Computed values

At the DFT-r2SCAN level, potassium metatitanate in Cmcm shows a bulk modulus B of 62 GPa.
At the DFT-r2SCAN level, MgRuIrSi in F-43m shows a bulk modulus B of 228 GPa.
According to DFT-r2SCAN, ScRuSi in P-62m has a bulk modulus B of 170 GPa.
At the r2SCAN+rVV10 level, Mg2PdF6 in P-31m shows a bulk modulus B of 42 GPa.
At the r2SCAN+rVV10 level, RbLiO in Pnma shows a bulk modulus B of 37 GPa.
At the DFT-r2SCAN level, MgAlB2 in R3m shows a bulk modulus B of 124 GPa.
According to DFT-PBE, NiRu3Os2Ir2 in Cmmm has a bulk modulus B of 326 GPa.
At the DFT-r2SCAN level, CoMn2FeO6(OH)2 in Pm shows a bulk modulus B of 190 GPa.